Computed values

Task: estimate the PET-OMAD-S (machine-learned potential) result for C₂SiW (R3m) (remark: without LO-TO splitting).
Answer: highest-frequency Γ mode without LO–TO splitting 771 cm-1

Task: estimate the PET-OMat-S (machine-learned potential) result for CMoN₂Nb₃ (I4mm) (remark: without LO-TO splitting).
Answer: highest-frequency Γ mode without LO–TO splitting 646 cm-1

Task: estimate the DFT-PBEsol result for HfSi₂Ta (R3̄m) (remark: without LO-TO splitting).
Answer: highest-frequency Γ mode without LO–TO splitting 378 cm-1

Task: estimate the DFT-PBE result for ordered Ga₀.₈Al₀.₂Sb (Imm2) (remark: without LO-TO splitting).
Answer: highest-frequency Γ mode without LO–TO splitting 304 cm-1

Task: estimate the SevenNet-0 (machine-learned potential) result for Co₄Fe (C2/m) (remark: without LO-TO splitting).
Answer: highest-frequency Γ mode without LO–TO splitting 244 cm-1

Task: estimate the DFT-PBEsol result for Ga₆La₂Mn (Fm3̄m) (remark: without LO-TO splitting).
Answer: highest-frequency Γ mode without LO–TO splitting 242 cm-1

Q: What does PET-MAD-S 1.6+D3(BJ) (machine-learned potential) give for BiSb₃Se₄Te₂ (Pm) (remark: without LO-TO splitting)?
A: The highest-frequency Γ mode without LO–TO splitting is 202 cm-1.

Task: estimate the DFT-PBEsol result for HgPb₃SeTe₃ (Amm2) (remark: without LO-TO splitting).
Answer: highest-frequency Γ mode without LO–TO splitting 142 cm-1

Task: estimate the DFT-PBEsol result for PtCuAl4 (P4/mmm) (remark: without LO-TO splitting).
Answer: highest-frequency Γ mode without LO–TO splitting 323 cm-1

Q: What does MACE-MPA-0 (machine-learned potential) give for GeLiTl (P6₃mc) (remark: without LO-TO splitting)?
A: The highest-frequency Γ mode without LO–TO splitting is 183 cm-1.

Q: What does PET-OMat-S+D3(BJ) (machine-learned potential) give for BiSbSeTe₂ (R3m) (remark: without LO-TO splitting)?
A: The highest-frequency Γ mode without LO–TO splitting is 171 cm-1.

Q: What does DFT-PBEsol give for TiNbCN (C2/m) (remark: without LO-TO splitting)?
A: The highest-frequency Γ mode without LO–TO splitting is 669 cm-1.